Calculated properties

ZrSiC$_2$ in P3m1, (11$\bar{2}$0) face, 8.3-Å-thick slab / DFT (PBE) / workfunction 3.94 eV
SnBa$_2$ in Pnma, (010) face, 8.3-Å-thick slab / WC / workfunction 2.54 eV
Zr$_2$HfCN$_2$ in Immm, (001) face, 19.6-Å-thick slab / vdW-DF-cx / workfunction 2.14 eV
CoPd3 in Pm-3m, (111) surface, 4.5 Å film / DFT (PBE) / workfunction 5.11 eV
IrLaGe$_3$ in I4mm, (100) face, 6.7-Å-thick slab / revPBE / workfunction 3.79 eV
Sn$_4$Au, (001)-oriented slab, approx. thickness 10 Å, Bi instead of the outermost Sn / rev-vdW-DF2 / workfunction 3.99 eV
hexagonal-diamond germanium in P6$_3$/mmc, (0001) face, 16.5 Å slab, dangling bonds saturated with H / vdW-DF-cx / workfunction 4.21 eV
vanadium disilicide (VSi$_2$), (0001)-oriented slab, approx. thickness 11 Å, Nb instead of the outermost V / DFT-LDA (remark: doubtful) / workfunction 4.01 eV